Simulation summary

Formula & Symmetry & Case & Theory & Remark & Result \\
\hline
rhombohedral S & R-3 & - & HSE06+D3 & - & calculated smallest direct gap 3.514 eV \\
CaBiSe3 & C2/m & - & HSE06 & - & calculated band gap 1.69 eV \\
Sn4P5N3 & R3 & - & LAK & doubtful: it includes the strain energy of another functional's geometry & energy of formation 0.23 eV per atom \\
GeSi5 & P3m1 & -1.5% equibiaxial strain in (0001) & r²SCAN & - & strain normal to the (0001) plane 0.601 % \\